| compound | case | theory | remark | peak cross-section of the O K-edge absorption (1st of 2 peaks) [Mb] | peak cross-section of the O K-edge absorption (2nd of 2 peaks) [Mb] |
|---|---|---|---|---|---|
| amorphous Ga-Zn-O with Ga:Zn = 1:2 | O atom (of a hydroxyl; neighbours Zn at 1.97 Å (which has 4 O), Zn at 2.01 Å (5 O), Zn at 2.05 Å (4 O); H at 0.980 Å; 0.98 Å from the defect) at interstitial H (charge +1; as a hydroxyl; nearest metals Zn at 2.3 Å, Zn at 2.4 Å, Ga at 2.5 Å, Zn at 2.5 Å and Zn at 2.6 Å), broadening = 1 eV, energy calibrated to expt. ZnO peak | LAK with a full core hole on r2SCAN geometries | not checked against measurements; a learned potential made the glass | 1.46 | 0.48 |